Relaxed structures from a DFT study of Cr on Ga's site at the As core of the perfect 60° dislocation in GaAs (F-43m)

They can include metastable forms and reference structures, such as a clean host or a free molecule. Learned potentials proposed many of the starting structures, and made any amorphous part.

The defect in the dipole's cell (As288CrGa287, net moment 3 μB), relaxed in r2SCAN:
576
Lattice="18.9511 -19.7375 -0.8986 22.6495 19.7375 0.508 0 0 16.0337" pbc="T T T"
As 24.817 -0.433 -0.232
As 23.019 -3.71 0.016
Ga 18.32 -2.9 0.009
Ga 25.324 -2.87 0.014
Ga 23.186 -6.173 0.145
As 16.081 -3.753 0.121
As 20.651 -16.864 0.206
Ga 23.028 -16.024 0.2
As 23.191 -13.557 0.233
Ga 25.553 -12.76 0.248
As 25.61 -10.271 0.23
Ga 20.933 -9.457 0.225
As 20.88 -6.996 0.171
As 27.964 -6.919 0.204
Ga 16.274 -6.194 0.238
As 30.344 -3.435 0.185
Ga 16.128 -16.047 0.265
As 16.281 -13.594 0.326
Ga 18.584 -12.749 0.266
As 18.63 -10.293 0.273
Ga 27.957 -9.438 0.266
Ga 30.307 -5.993 0.267
Ga 14.082 -9.506 0.387
As 14.031 -7.09 0.398
As 11.79 -10.293 0.514
Ga 11.82 -2.978 0.512
Ga 32.887 -2.741 0.489
Ga 9.525 -6.256 0.628
As 7.215 -6.995 0.723
As 9.572 -3.841 0.748
As 40.445 -0.445 0.659
As 33.508 -0.319 0.73
Ga 35.922 0.44 0.688
As 12.145 -0.576 0.812
As 36.463 2.863 0.834
Ga 5.237 -2.84 0.851
As 5.854 -0.438 1.031
Ga 8.34 0.332 0.988
Ga 1.22 0.435 1.044
Ga 32.137 3.969 1.002
Ga 34.446 7.039 0.959
As 8.812 2.771 1.136
As 29.9 3.11 1.139
As 32.131 6.357 1.057
Ga 11.314 3.434 1.222
As 11.308 5.992 1.239
Ga 27.569 7.093 1.235
Ga 29.84 10.323 1.161
As 25.319 6.196 1.346
Ga 13.639 6.904 1.311
As 13.658 9.431 1.264
As 27.546 9.519 1.253
Ga 16.002 10.259 1.339
Ga 22.977 10.276 1.344
As 16.072 12.75 1.347
Ga 25.358 13.595 1.331
As 16.186 2.799 1.423
Ga 25.441 3.748 1.405
As 18.383 6.125 1.396
Ga 20.695 6.965 1.393
As 20.669 9.43 1.369
As 23.049 12.734 1.373
Ga 18.434 13.548 1.39
As 25.558 16.046 1.406
As 23.204 2.861 1.495
Ga 18.508 3.655 1.468
As 18.637 16.013 1.452
Ga 21.015 16.855 1.46
Ga 16.637 0.368 1.597
As 21.345 -0.445 1.739
Ga 23.605 0.421 1.724
As 14.441 -0.711 1.771
As 28.273 -0.358 1.769
As 19.522 -3.725 2.032
Ga 21.794 -2.883 1.987
As 26.609 -3.656 2.061
Ga 28.954 -2.77 2.117
Ga 30.268 0.904 2.063
Ga 19.541 -16.029 2.217
Ga 22.042 -12.736 2.239
As 22.098 -10.271 2.231
Ga 24.427 -9.452 2.224
As 17.428 -7.023 2.242
As 24.395 -6.976 2.163
Ga 19.704 -6.179 2.169
Ga 26.721 -6.136 2.184
Ga 14.996 -3.054 2.213
As 17.206 -16.894 2.255
As 19.714 -13.571 2.262
Ga 15.186 -12.745 2.345
As 29.121 -10.32 2.287
Ga 17.49 -9.469 2.282
As 31.483 -6.891 2.301
As 15.208 -10.314 2.381
Ga 12.898 -6.363 2.443
Ga 33.863 -6.128 2.446
Ga 10.633 -9.52 2.534
As 12.814 -3.978 2.467
As 34.026 -3.642 2.499
As 10.613 -7.121 2.597
Ga 36.465 -2.869 2.563
As 36.981 -0.438 2.68
Ga 39.367 0.41 2.671
Ga 6.098 -6.19 2.75
As 6.2 -3.76 2.846
Ga 8.501 -3.051 2.805
Ga 32.573 0.728 2.777
Ga 35.463 3.785 2.858
As 35.54 6.207 2.942
As 2.333 -0.419 3.022
Ga 4.735 0.427 3.028
As 33.17 3.084 2.975
As 9.137 -0.701 3.089
As 5.213 2.866 3.097
Ga 7.647 3.629 3.137
Ga 30.993 7.115 3.082
As 30.963 9.517 3.143
Ga 28.756 3.904 3.159
As 7.758 6.118 3.157
As 28.715 6.312 3.221
Ga 10.138 6.886 3.223
Ga 12.491 10.312 3.249
As 12.653 2.678 3.286
As 14.871 6.106 3.34
As 24.12 9.455 3.34
Ga 26.403 10.312 3.272
As 26.448 12.748 3.321
As 26.592 2.914 3.415
Ga 14.962 3.614 3.41
As 21.875 6.152 3.402
Ga 17.197 6.953 3.389
Ga 24.156 7.005 3.353
As 17.182 9.433 3.353
Ga 19.512 10.256 3.373
As 19.586 12.723 3.39
Ga 21.919 13.56 3.385
As 22.129 16.018 3.449
Ga 24.472 16.889 3.422
As 19.741 2.844 3.502
Ga 22.02 3.695 3.479
Ga 13.192 0.223 3.601
As 17.854 -0.467 3.694
Ga 20.124 0.396 3.697
Ga 27.038 0.498 3.718
As 24.818 -0.434 3.771
As 23.019 -3.708 4.021
Ga 18.358 -2.89 4.024
Ga 25.323 -2.869 4.019
As 20.653 -16.865 4.211
Ga 23.029 -16.029 4.205
As 23.192 -13.561 4.24
As 25.61 -10.271 4.237
Ga 20.932 -9.457 4.232
As 20.882 -6.997 4.178
As 27.964 -6.919 4.212
Ga 23.186 -6.171 4.151
As 16.156 -3.82 4.202
As 30.343 -3.434 4.193
Ga 16.126 -16.049 4.271
As 16.28 -13.597 4.334
Ga 25.554 -12.762 4.255
Ga 18.582 -12.75 4.273
As 18.63 -10.295 4.28
Ga 27.957 -9.439 4.273
Ga 16.296 -6.249 4.276
Ga 30.307 -5.992 4.274
Ga 14.083 -9.522 4.411
As 14.04 -7.111 4.434
Ga 11.687 -3.076 4.441
As 11.784 -10.29 4.517
Ga 32.886 -2.741 4.496
As 11.17 -0.706 4.478
Ga 9.484 -6.371 4.636
As 7.171 -7.05 4.732
As 40.458 -0.444 4.658
As 33.506 -0.319 4.738
Ga 35.92 0.439 4.695
As 9.489 -3.99 4.76
As 36.461 2.862 4.841
Ga 5.199 -2.854 4.875
Ga 1.239 0.433 5.032
Ga 32.135 3.969 5.011
Ga 34.442 7.041 4.966
As 5.749 -0.439 5.065
Ga 8.171 0.346 5.061
As 8.83 2.758 5.141
As 29.899 3.109 5.147
As 32.128 6.357 5.064
As 11.316 6.002 5.248
Ga 27.559 7.075 5.244
Ga 29.817 10.281 5.171
Ga 11.364 3.45 5.255
Ga 13.652 6.918 5.321
As 13.662 9.441 5.274
As 27.525 9.495 5.262
Ga 16.007 10.267 5.348
Ga 25.349 13.59 5.342
Ga 25.436 3.741 5.412
As 18.402 6.146 5.406
As 25.31 6.186 5.354
Ga 20.708 6.978 5.404
As 20.675 9.44 5.377
Ga 22.98 10.279 5.353
As 23.043 12.735 5.382
As 16.075 12.756 5.355
Ga 18.438 13.552 5.397
As 25.529 16.041 5.419
As 16.247 2.824 5.455
As 23.199 2.858 5.501
Ga 18.547 3.68 5.488
As 18.641 16.016 5.458
Ga 21.022 16.857 5.462
As 14.483 -0.567 5.673
As 21.355 -0.446 5.745
Ga 16.694 0.381 5.689
Ga 23.611 0.42 5.729
As 28.268 -0.357 5.779
As 19.542 -3.725 6.048
Ga 21.809 -2.883 6.002
As 26.607 -3.653 6.069
Ga 28.953 -2.769 6.125
Ga 30.265 0.903 6.074
Ga 19.538 -16.029 6.222
Ga 22.039 -12.734 6.242
As 22.096 -10.269 6.238
Ga 24.424 -9.447 6.229
As 24.393 -6.972 6.171
Ga 19.714 -6.181 6.179
Ga 26.72 -6.132 6.191
Ga 14.957 -2.953 6.152
As 17.204 -16.894 6.261
As 19.711 -13.57 6.269
As 29.122 -10.316 6.294
Ga 17.498 -9.488 6.301
As 17.447 -7.047 6.273
As 31.484 -6.886 6.309
Ga 15.188 -12.757 6.358
As 15.216 -10.329 6.395
Ga 12.887 -6.295 6.439
As 12.774 -3.884 6.437
Ga 10.643 -9.526 6.55
Ga 33.865 -6.124 6.455
As 34.028 -3.639 6.507
As 10.622 -7.128 6.614
Ga 36.469 -2.868 6.57
As 36.984 -0.437 6.685
Ga 39.371 0.409 6.671
Ga 6.086 -6.205 6.76
Ga 8.48 -3.089 6.802
Ga 32.572 0.727 6.786
As 6.178 -3.773 6.859
Ga 35.462 3.783 6.866
As 35.539 6.206 6.949
As 2.295 -0.418 7.042
As 33.169 3.084 6.983
As 9.068 -0.72 7.109
Ga 4.674 0.437 7.064
As 5.21 2.867 7.106
Ga 7.656 3.624 7.14
Ga 30.994 7.114 7.093
Ga 28.755 3.902 7.169
As 7.76 6.117 7.164
As 28.715 6.31 7.231
Ga 10.139 6.891 7.231
As 30.967 9.515 7.153
As 12.665 2.703 7.308
Ga 12.492 10.32 7.256
Ga 26.399 10.306 7.283
As 26.437 12.742 7.332
As 26.589 2.913 7.424
Ga 14.986 3.63 7.417
As 14.877 6.119 7.351
As 21.881 6.159 7.414
Ga 17.204 6.963 7.396
Ga 24.16 7.006 7.364
As 17.184 9.441 7.362
As 24.118 9.455 7.351
Ga 19.514 10.26 7.382
As 19.584 12.725 7.4
Ga 21.915 13.56 7.396
Ga 24.454 16.887 7.439
Ga 13.155 0.239 7.505
As 19.762 2.854 7.52
Ga 22.034 3.703 7.493
As 22.117 16.017 7.46
As 17.93 -0.454 7.726
Ga 20.178 0.41 7.721
Ga 27.033 0.497 7.73
As 24.81 -0.433 7.786
As 23.023 -3.707 8.038
Ga 18.359 -2.887 8.028
Ga 25.326 -2.868 8.033
As 20.644 -16.864 8.217
Ga 23.018 -16.019 8.206
As 23.188 -13.554 8.243
As 25.608 -10.264 8.24
Ga 20.934 -9.457 8.244
As 20.884 -6.996 8.193
As 27.964 -6.912 8.217
Ga 23.188 -6.171 8.164
As 16.132 -3.774 8.154
As 30.345 -3.432 8.201
Ga 16.128 -16.052 8.283
As 16.283 -13.6 8.348
Ga 18.585 -12.754 8.287
Ga 25.548 -12.753 8.255
As 18.634 -10.299 8.301
Ga 27.955 -9.429 8.275
Ga 16.288 -6.214 8.268
Ga 30.308 -5.989 8.283
Ga 14.082 -9.509 8.408
As 14.036 -7.091 8.415
Ga 11.661 -3.034 8.443
As 11.142 -0.661 8.439
As 11.79 -10.295 8.531
Ga 32.889 -2.74 8.505
Ga 9.483 -6.37 8.645
As 7.171 -7.05 8.741
As 40.438 -0.445 8.67
As 33.511 -0.319 8.746
Ga 35.926 0.439 8.704
As 9.482 -3.986 8.767
Ga 5.184 -2.854 8.887
As 36.462 2.864 8.851
Ga 1.205 0.437 9.047
Ga 32.136 3.968 9.02
Ga 34.446 7.037 8.977
As 5.72 -0.437 9.079
Ga 8.149 0.334 9.095
As 32.131 6.357 9.074
As 8.819 2.751 9.151
As 29.899 3.11 9.157
Ga 29.819 10.28 9.18
Ga 11.354 3.451 9.269
As 11.312 6.006 9.255
Ga 13.648 6.926 9.328
Ga 27.56 7.074 9.254
As 13.661 9.447 9.282
As 27.526 9.495 9.271
Ga 25.438 3.741 9.425
As 18.403 6.15 9.415
As 25.311 6.186 9.365
Ga 20.709 6.979 9.413
As 20.674 9.441 9.387
Ga 16.007 10.269 9.358
Ga 22.979 10.278 9.363
As 23.039 12.734 9.393
As 16.074 12.758 9.365
Ga 18.437 13.552 9.408
Ga 25.344 13.587 9.353
As 25.519 16.038 9.431
As 16.247 2.83 9.464
As 23.202 2.859 9.516
Ga 18.547 3.684 9.497
As 18.637 16.016 9.469
Ga 21.016 16.855 9.477
As 14.484 -0.553 9.566
Ga 16.701 0.383 9.671
As 21.351 -0.441 9.782
As 28.271 -0.357 9.786
Ga 23.61 0.42 9.754
Ga 21.801 -2.881 10.014
As 19.528 -3.719 10.06
As 26.61 -3.654 10.08
Ga 14.964 -2.933 10.129
Ga 28.955 -2.769 10.135
Ga 30.268 0.903 10.079
Ga 19.542 -16.033 10.235
As 22.1 -10.271 10.248
Ga 24.428 -9.45 10.239
As 24.397 -6.975 10.181
Ga 19.707 -6.175 10.19
Ga 26.723 -6.134 10.201
As 17.207 -16.897 10.273
As 19.716 -13.575 10.281
Ga 22.043 -12.737 10.254
As 29.116 -10.303 10.297
Ga 17.49 -9.465 10.308
As 17.43 -7.016 10.278
As 31.484 -6.886 10.319
Ga 15.187 -12.744 10.365
As 15.209 -10.311 10.401
Ga 12.896 -6.303 10.429
As 12.793 -3.895 10.398
Ga 33.864 -6.126 10.466
As 34.027 -3.641 10.517
Ga 10.645 -9.523 10.559
As 10.626 -7.124 10.62
Ga 36.467 -2.869 10.582
As 36.983 -0.438 10.698
Ga 39.369 0.408 10.69
Ga 6.088 -6.202 10.768
Ga 8.476 -3.084 10.807
Ga 32.574 0.728 10.794
As 6.174 -3.769 10.868
Ga 35.463 3.785 10.877
As 2.27 -0.415 11.049
As 33.17 3.085 10.993
As 35.541 6.208 10.962
Ga 4.634 0.451 11.06
As 5.19 2.875 11.104
Ga 7.625 3.641 11.131
Ga 30.997 7.116 11.103
As 9.005 -0.705 11.166
Ga 28.758 3.905 11.18
As 7.749 6.13 11.161
As 28.718 6.312 11.241
Ga 10.123 6.912 11.222
As 30.97 9.518 11.162
As 12.647 2.717 11.32
Ga 12.491 10.319 11.266
Ga 26.399 10.307 11.292
As 26.439 12.743 11.342
As 26.594 2.914 11.435
Ga 14.966 3.645 11.414
As 14.871 6.128 11.356
As 21.876 6.155 11.425
Ga 17.202 6.963 11.404
Ga 24.157 7.004 11.374
As 17.183 9.44 11.372
As 24.117 9.454 11.361
Ga 19.513 10.259 11.392
As 19.584 12.725 11.411
Ga 21.915 13.56 11.409
Ga 13.316 0.286 11.482
As 19.748 2.853 11.532
Ga 22.026 3.698 11.505
As 22.117 16.017 11.474
Ga 24.455 16.886 11.455
Ga 20.122 0.406 11.744
Ga 27.042 0.498 11.74
As 17.852 -0.45 11.759
As 24.822 -0.434 11.797
As 23.021 -3.709 12.045
Ga 18.338 -2.878 12.039
Ga 25.326 -2.87 12.042
As 20.649 -16.865 12.233
Ga 23.025 -16.026 12.225
As 20.884 -6.997 12.198
As 27.964 -6.917 12.23
Ga 23.188 -6.172 12.171
As 16.1 -3.734 12.17
As 30.344 -3.433 12.211
As 11.256 -0.742 12.205
Ga 16.129 -16.049 12.29
As 23.192 -13.559 12.258
Ga 18.585 -12.75 12.292
Ga 25.553 -12.759 12.269
As 18.632 -10.294 12.301
As 25.61 -10.269 12.253
Ga 20.935 -9.457 12.251
Ga 27.956 -9.435 12.29
Ga 16.272 -6.184 12.281
Ga 30.307 -5.991 12.293
As 16.283 -13.597 12.352
Ga 14.08 -9.493 12.419
As 14.026 -7.071 12.43
Ga 11.695 -3.125 12.425
As 11.789 -10.284 12.544
Ga 32.887 -2.741 12.514
As 7.181 -7.04 12.748
Ga 9.494 -6.366 12.656
As 40.445 -0.446 12.688
Ga 35.922 0.439 12.713
As 9.49 -3.977 12.765
As 33.508 -0.319 12.755
Ga 5.202 -2.849 12.906
As 36.464 2.862 12.859
Ga 32.138 3.972 13.03
Ga 34.446 7.046 12.988
As 5.678 -0.42 13.064
Ga 1.219 0.435 13.074
As 8.768 2.764 13.127
As 32.133 6.361 13.084
Ga 8.064 0.341 13.155
As 29.901 3.113 13.167
As 11.288 6.036 13.244
Ga 29.823 10.288 13.188
Ga 11.287 3.505 13.265
Ga 13.637 6.913 13.34
Ga 27.562 7.079 13.262
As 13.656 9.438 13.292
As 27.531 9.501 13.28
Ga 25.438 3.743 13.433
As 18.39 6.139 13.425
As 25.313 6.189 13.374
Ga 20.701 6.973 13.424
As 20.671 9.435 13.397
Ga 16.002 10.261 13.369
Ga 22.979 10.277 13.374
As 23.044 12.734 13.403
As 16.072 12.751 13.375
Ga 18.434 13.548 13.419
Ga 25.351 13.591 13.365
As 25.533 16.042 13.445
As 16.212 2.829 13.462
As 23.202 2.858 13.523
Ga 18.526 3.674 13.51
As 18.636 16.013 13.48
Ga 21.015 16.855 13.489
As 14.251 -0.461 13.732
Ga 16.544 0.38 13.687
As 21.354 -0.447 13.773
As 28.274 -0.356 13.797
Ga 23.611 0.42 13.754
Ga 21.795 -2.886 14.018
As 19.521 -3.723 14.062
As 26.61 -3.655 14.089
Ga 14.902 -2.858 14.129
Ga 28.955 -2.769 14.144
Ga 30.269 0.906 14.092
Ga 19.541 -16.029 14.245
Ga 24.428 -9.451 14.249
As 24.395 -6.976 14.19
Ga 19.706 -6.177 14.193
Ga 26.722 -6.135 14.211
As 17.206 -16.893 14.282
As 19.715 -13.571 14.288
Ga 22.043 -12.736 14.263
As 22.099 -10.271 14.257
As 29.119 -10.314 14.314
Ga 17.491 -9.468 14.309
As 17.43 -7.021 14.272
As 31.483 -6.889 14.328
Ga 15.188 -12.746 14.37
As 15.211 -10.314 14.402
Ga 12.887 -6.282 14.454
Ga 33.862 -6.127 14.473
As 12.766 -3.87 14.456
As 34.025 -3.641 14.525
Cr 11.883 0.144 14.543
Ga 10.643 -9.51 14.574
As 10.624 -7.107 14.64
Ga 36.465 -2.869 14.59
As 36.981 -0.438 14.707
Ga 39.367 0.411 14.699
Ga 6.13 -6.148 14.775
Ga 8.609 -2.919 14.796
Ga 32.575 0.728 14.803
As 6.289 -3.705 14.865
Ga 35.465 3.784 14.884
As 9.352 -0.552 15.002
As 33.172 3.084 15.001
As 35.542 6.207 14.967
As 2.3 -0.419 15.073
Ga 4.687 0.436 15.108
As 5.205 2.869 15.126
Ga 7.646 3.635 15.147
Ga 30.997 7.122 15.112
Ga 28.758 3.908 15.187
As 7.755 6.123 15.181
As 28.719 6.316 15.249
As 30.971 9.525 15.171
As 12.462 2.564 15.252
Ga 10.133 6.895 15.252
Ga 12.49 10.316 15.277
Ga 26.415 10.329 15.3
As 26.474 12.771 15.348
As 26.594 2.916 15.442
Ga 14.845 3.506 15.4
As 14.82 6.036 15.364
As 21.88 6.156 15.431
Ga 17.16 6.911 15.412
Ga 24.162 7.012 15.381
As 17.163 9.404 15.379
As 24.13 9.464 15.368
Ga 19.498 10.239 15.4
As 19.577 12.71 15.418
Ga 21.91 13.553 15.416
As 19.747 2.847 15.534
Ga 22.025 3.699 15.51
As 22.118 16.012 15.482
Ga 24.457 16.886 15.464
As 17.864 -0.471 15.699
Ga 20.128 0.4 15.724
Ga 27.038 0.499 15.747
